ZnSnO2 (P4/nmm) / mBJ / electron effective mass: 0.37 m0
ordered Ge2.5Si0.5N4 (F-43m) / DFT (PBEsol) / electron effective mass: 0.37 m0
VW2CN2 (P3m1) / DFT (PBEsol) / density of electronic states g(E) within roughly 0.2 eV on either side of the Fermi level: 0.346 states/eV per atom / polarization-averaged intraband plasma energy: 4.288 eV / ω_p (basal plane): 4.442 eV / Drude plasma energy ħω_p along the c axis: 3.964 eV / ρ_0λ averaged over transport directions: 11.99 10⁻¹⁶ Ω m² / ρλ perpendicular to the c-axis: 11.63 10⁻¹⁶ Ω m²
ordered In0.25Al0.75P0.5Sb0.5 (Pm) / r²SCAN+D3(BJ) / harmonic mean of the directional hole effective masses: 0.214 m0